Calculated properties

crystal  symmetry  case  method  result
Sr2CeYCu2RuO10  I4mm  -  r2SCAN  average volume per atom 12 A^3/atom
U₃CrRb₂O₁₂  R3̄m  -  r²SCAN+U shifted to the HSE06 gap  RI at 589 nm (polarization ⊥ c) 2.44; refractive index n in the crystallographic c direction at λ = 589 nm 2.48
cubic FeCsO₂  -  -  HSE06  calculated direct band gap 5.07 eV
SnZn₅La₆  Cmmm  -  r2SCAN  La 5d PDOS at EF (states/eV/La atom) 1.58; La 4f PDOS at EF (states/eV/La atom) 0.15; Zn 3d PDOS at EF (states/eV/Zn atom) 0.019; Sn 5s PDOS at EF (states/eV/Sn atom) 0.044; Sn 5p PDOS at EF (states/eV/Sn atom) 0.65
PtBaSb  P6̄m2  121Sb Mössbauer resonance  r²SCAN+rVV10  δ(Sb) relative to InSb 1.42 mm/s; Sb quadrupole coupling constant 6.16 mm/s; principal EFG component Vzz at the Sb site -14.0 ×10²¹ V/m²; ηQ(Sb) 0.00
Pt₂Pd₈V  C2/m  -  r2SCAN  saturation magnetic polarisation Js 0.012 T; spin polarization ratio at the Fermi level 34 %
Sr3Pd2Sn3  Cmcm  -  r2SCAN  shortest Pd–Sn bond length 2.73 Å; shortest Sr–Sn bond length 3.29 Å; shortest Sr–Pd bond length 3.30 Å
Cu₂SrO₄  I4₁/a  -  r2SCAN  elastic stiffness C16 20.5 GPa
GaZn₂Cu  Pmmn  -  r2SCAN  bare plasma frequency ωpl 7.50 eV; Fermi velocity vF (rms) 11.8 ×10⁵ m/s; figure of merit ρ0λ 10.9 ×10⁻¹⁶ Ω m²; plasma frequency along the direction where it is lowest 6.66 eV; max. plasma freq. 8.01 eV; ρ0λ along the best axis 9.56 ×10⁻¹⁶ Ω m²
Sr₅Na₂Cl₁₂  C2/m  -  HSE06  calculated band gap Eg 6.1 eV
SnV₆Sb  Pm3̄  -  r2SCAN  ε2 at 0.5 eV excluding the intraband (Drude) term 59; ε2 at 0.75 eV excluding the intraband (Drude) term 44; ε2 at 1 eV excluding the intraband (Drude) term 39; ε2 at 1.25 eV excluding the intraband (Drude) term 45; ε2 at 1.5 eV excluding the intraband (Drude) term 38; ε2 at 2 eV excluding the intraband (Drude) term 30
NbCs₂Cl₅F  I4mm  -  r²SCAN+rVV10  F 2p PDOS per atom integrated over occupied states 5.5; centroid of the occupied F 2p PDOS (E_VBM = 0) -6.32 eV